First-principles data

crystal & symmetry & case & method & result \\
\hline
monoclinic HgZnGa$_{4}$S$_{8}$ & C2 & - & revPBE & hole effective mass (harmonic mean over directions) 0.499 mₑ \\
HfSiC2 & Cm & +2.25% shear strain between [010] and [100] & DFT (PBEsol) & hole effective mass (harmonic mean over directions) 1.633 mₑ; strain-induced change in total energy 1.025 meV per atom; shearing stress (τ) 1.142 GPa \\